Calculated properties

Calculations on the 193Ir Mössbauer parameters of IrO2F in #9 with DFT-r2SCAN yield an isomer shift (IS) at the Ir site relative to Ir metal of -0.38 mm/s.
Calculations on BaCaAgZn in #38 with DFT-r2SCAN yield an enthalpy of formation of -0.2 eV per atom.
Calculations on C12H10Br2O3 in #2 with r2SCAN+rVV10 yield an enthalpy of formation of -0.1 eV per atom.
Calculations on ErSbO4 in #14 with DFT-r2SCAN yield an electron effective mass along [010] of 0.45 mₑ, an electron effective mass me* at 2° from the (001) normal of 0.51 mₑ and an electron effective mass at 2° from the a axis of 0.57 mₑ.